cleavage of the Y–O bond by H2O2 (O–O bond retained) in water for the Y(OH)F(H2O)-OY(OH)2(H2O) cluster model of Y2O3, 3 further explicit waters, etchant at 1 mol/L, an alternative to the lowest path found, a path on which the metal first binds the new group; PBE0-D3(BJ)/SMD//B3LYP-D4 (remark: this method missed its lab check; the metal has fewer neighbors than in many solids, so may react far more easily than its film; the metal may hold too few waters; ωB97M-V's barriers on metals are below measured ones; forms with a further bridge, which can be much lower, were left out); Gibbs energy barrier at 25 °C (largest rise from the reactants or any minimum reached first) 35.0 kJ/mol